DFT results

## Au1 Ca1 Zn11 (C2/m)
DFT-r2SCAN results
spectral extent of optical hyperbolicity: 0.00 eV
mean interband ε″ (800–2500 nm): 56

## Nb4 Rh1 Ti4 (I4/mmm)
DFT-r2SCAN results
spectral extent of optical hyperbolicity: 0.00 eV
mean interband ε″ (800–2500 nm): 62